DFT results

Task: estimate the CCSD(T)//ωB97X-D3(BJ) result for the gas-phase ion-pair dissociation e⁻ + AsH(CF3) → As(CF3)⁺ (rearranged) + H⁻ + e⁻ (remark: not checked against measurements).
Answer: thermodynamic energy threshold E_thr at 0 K 10.91 eV

Task: estimate the CCSD(T)//ωB97X-D3(BJ) result for the gas-phase ion-pair formation e⁻ + MoCpH → MoCp⁺ + H⁻ + e⁻ (remark: not checked against measurements; some of this molecule's thresholds have a large triples correction; a ground state's spin is unsure).
Answer: thermodynamic energy threshold E_thr at 0 K 8.25 eV

Task: estimate the CCSD(T)//ωB97X-D3(BJ) result for the GaO + F⁻ channel of DEA to gaseous GaOF (remark: not checked against measurements).
Answer: thermodynamic energy threshold E_thr at 0 K 1.41 eV

Task: estimate the B2GP-PLYP-D3(BJ)//ωB97X-D3(BJ) result for the gas-phase ion-pair formation e⁻ + Ir(CO)(CNMe) → Ir(CNMe)⁻ + CO⁺ + e⁻ (CNMe: methyl isocyanide) (remark: not checked against measurements; includes a large, rough spin-orbit shift).
Answer: thermodynamic energy threshold E_thr at 0 K 15.27 eV

Q: What does r2SCAN-D4//ωB97X-D3(BJ) give for the gas-phase dissociative electron attachment e⁻ + SnH(OH)3 → SnH(OH)2 + OH⁻ (remark: not checked against measurements)?
A: The thermodynamic energy threshold E_thr at 0 K is 2.10 eV.

Q: What does CCSD(T)//ωB97X-D3(BJ) give for the CF2Br + Br⁻ channel of DEA to gaseous CF2Br2 (remark: not checked against measurements)?
A: The thermodynamic energy threshold E_thr at 0 K is -0.54 eV.

Q: What does B2GP-PLYP-D3(BJ)//ωB97X-D3(BJ) give for the gas-phase electron-impact dissociative ionization MgClBr + e⁻ → Cl⁺ + MgBr + 2e⁻ (remark: not checked against measurements)?
A: The thermodynamic energy threshold E_thr at 0 K is 17.51 eV.

Q: What does B2GP-PLYP-D3(BJ)//ωB97X-D3(BJ) give for the Te(CF3) + Cl⁻ channel of DEA to gaseous Te(CF3)Cl (remark: not checked against measurements)?
A: The thermodynamic energy threshold E_thr at 0 K is -1.02 eV.

Task: estimate the PBE0-D3(BJ)//ωB97X-D3(BJ) result for the production of NH2⁻ plus WO(NH2) by dissociative attachment of a free electron to vapor-phase WO(NH2)2 (remark: not checked against measurements).
Answer: thermodynamic energy threshold E_thr at 0 K 3.89 eV

Task: estimate the ωB97M-V//ωB97X-D3(BJ) result for the gas-phase electron-impact dissociative ionization Hf(NH2)4 + e⁻ → NH2⁺ + Hf(NH2)3 + 2e⁻ (remark: not checked against measurements).
Answer: thermodynamic energy threshold E_thr at 0 K 15.73 eV

Task: estimate the r2SCAN-D4//ωB97X-D3(BJ) result for the gas-phase dissociative ionization e⁻ + Sb(vinyl)3 → Sb(vinyl)2 + C2H3⁺ + 2 e⁻ (remark: not checked against measurements).
Answer: thermodynamic energy threshold E_thr at 0 K 11.15 eV

Q: What does r2SCAN-D4//ωB97X-D3(BJ) give for the gas-phase dissociative ionization e⁻ + IrCp(CO)(PH3) → IrCp(PH3) + CO⁺ + 2 e⁻ (remark: not checked against measurements)?
A: The thermodynamic energy threshold E_thr at 0 K is 17.08 eV.

Task: estimate the ωB97M-V//ωB97X-D3(BJ) result for the GaF2(C2H4) + F⁻ channel of DEA to gaseous GaF3(C2H4) (remark: not checked against measurements).
Answer: thermodynamic energy threshold E_thr at 0 K 1.95 eV

Q: What does r2SCAN-D4//ωB97X-D3(BJ) give for the TeO + Br⁻ channel of DEA to gaseous TeOBr (remark: not checked against measurements)?
A: The thermodynamic energy threshold E_thr at 0 K is -1.16 eV.

Task: estimate the r2SCAN-D4//ωB97X-D3(BJ) result for the gas-phase ion-pair formation e⁻ + Ir(OMe)2 → Ir(OMe)⁻ + OCH3⁺ (rearranged) + e⁻ (remark: not checked against measurements; a ground state's spin is unsure).
Answer: thermodynamic energy threshold E_thr at 0 K 9.77 eV

Task: estimate the r2SCAN-D4//ωB97X-D3(BJ) result for the gas-phase dissociative ionization e⁻ + SiF3(OPh) → SiF3 + OPh⁺ + 2 e⁻ (remark: not checked against measurements).
Answer: thermodynamic energy threshold E_thr at 0 K 13.03 eV

Q: What does r2SCAN-D4//ωB97X-D3(BJ) give for the C2H3F + F⁻ channel of DEA to gaseous CH2FCHF (parent molecule: 1,2-difluoroethyl radical) (remark: not checked against measurements)?
A: The thermodynamic energy threshold E_thr at 0 K is -1.10 eV.

Task: estimate the PBE0-D3(BJ)//ωB97X-D3(BJ) result for the gas-phase ion-pair formation e⁻ + MoOCl(OtBu) → MoOCl⁻ + OtBu⁺ (rearranged) + e⁻ (remark: not checked against measurements; a ground state's spin is unsure).
Answer: thermodynamic energy threshold E_thr at 0 K 8.76 eV

Task: estimate the ωB97M-V//ωB97X-D3(BJ) result for the gas-phase ion-pair formation e⁻ + GeMe3(CF3) → GeMe2(CF3)⁺ + CH3⁻ + e⁻ (remark: not checked against measurements).
Answer: thermodynamic energy threshold E_thr at 0 K 10.64 eV

Q: What does r2SCAN-D4//ωB97X-D3(BJ) give for the gas-phase dissociative ionization e⁻ + InMe(NEt2) → InMe + NEt2⁺ (rearranged) + 2 e⁻ (remark: not checked against measurements)?
A: The thermodynamic energy threshold E_thr at 0 K is 6.31 eV.

Q: What does CCSD(T)//ωB97X-D3(BJ) give for the reaction MoOI2(g) + e⁻ → MoI2⁻(g) + O(g) (remark: not checked against measurements; a large triples correction)?
A: The thermodynamic energy threshold E_thr at 0 K is 3.80 eV.

Q: What does CCSD(T)//ωB97X-D3(BJ) give for the SbCl(NCO) + Cl⁻ channel of DEA to gaseous SbCl2(NCO) (remark: not checked against measurements)?
A: The thermodynamic energy threshold E_thr at 0 K is -0.13 eV.

Task: estimate the r2SCAN-D4//ωB97X-D3(BJ) result for the reaction SnCl3(OCH2CF3)(g) + e⁻ → SnCl2(OCH2CF3)⁻(g) + Cl(g) (remark: not checked against measurements).
Answer: thermodynamic energy threshold E_thr at 0 K -0.58 eV

Task: estimate the B2GP-PLYP-D3(BJ)//ωB97X-D3(BJ) result for the gas-phase DI channel e⁻ + SOF2 → 2e⁻ + SF2⁺ + O (remark: not checked against measurements).
Answer: thermodynamic energy threshold E_thr at 0 K 15.40 eV

Q: What does r2SCAN-D4//ωB97X-D3(BJ) give for the gas-phase dissociative electron attachment e⁻ + ZnCl(StBu) → ZnCl⁻ + StBu (remark: not checked against measurements)?
A: The thermodynamic energy threshold E_thr at 0 K is 1.29 eV.

Q: What does CCSD(T)//ωB97X-D3(BJ) give for the RhClBr + Cl⁻ channel of DEA to gaseous RhCl2Br (remark: not checked against measurements; a ground state's spin is unsure)?
A: The thermodynamic energy threshold E_thr at 0 K is -1.34 eV.

Q: What does ωB97M-V//ωB97X-D3(BJ) give for the electron-induced dipolar dissociation of gaseous Mo(OAc)3 into Mo(OAc)2⁺ and OAc⁻ (remark: not checked against measurements)?
A: The thermodynamic energy threshold E_thr at 0 K is 8.34 eV.

Q: What does CCSD(T)//ωB97X-D3(BJ) give for the gas-phase dissociative ionization e⁻ + InMeCl2 → InMeCl⁺ + Cl + 2 e⁻ (remark: not checked against measurements)?
A: The thermodynamic energy threshold E_thr at 0 K is 10.89 eV.

Q: What does CCSD(T)//ωB97X-D3(BJ) give for the gas-phase dissociative ionization e⁻ + InH2(NH2) → InH(NH2) + H⁺ + 2 e⁻ (remark: not checked against measurements)?
A: The thermodynamic energy threshold E_thr at 0 K is 16.67 eV.

Q: What does ωB97M-V//ωB97X-D3(BJ) give for the gas-phase dissociative ionization e⁻ + MoPhCl5 → MoPhCl4⁺ (rearranged) + Cl + 2 e⁻ (remark: not checked against measurements)?
A: The thermodynamic energy threshold E_thr at 0 K is 8.52 eV.

Q: What does ωB97M-V//ωB97X-D3(BJ) give for the gas-phase dissociative electron attachment e⁻ + In(allyl)Me → InMe⁻ + allyl (remark: not checked against measurements)?
A: The thermodynamic energy threshold E_thr at 0 K is 0.42 eV.

Q: What does ωB97M-V//ωB97X-D3(BJ) give for the gas-phase dissociative electron attachment e⁻ + LaCl2(OiPr) → LaCl(OiPr)⁻ + Cl (remark: not checked against measurements)?
A: The thermodynamic energy threshold E_thr at 0 K is 4.45 eV.